With PET-OMAD-S (machine-learned potential), we obtain for RbNaSe (P4/nmm) a Hill-averaged shear modulus G_H of 11.09 GPa, an aggregate Young's modulus Y (VRH) of 28.14 GPa, an elastic stiffness coefficient c11 of 37.60 GPa, an elastic stiffness coefficient c12 of 6.64 GPa, an elastic stiffness coefficient c13 of 15.78 GPa and an elastic stiffness coefficient c33 of 31.06 GPa. With PBEsol, we obtain for tetragonal SiS₂ (I4̄2d, No. 122) a Hill-averaged shear modulus G_H of 19.37 GPa, an aggregate Young's modulus Y (VRH) of 46.96 GPa, an elastic stiffness coefficient c11 of 54.75 GPa, an elastic stiffness coefficient c12 of -3.24 GPa, an elastic stiffness coefficient c13 of 26.64 GPa and an elastic stiffness coefficient c33 of 48.22 GPa.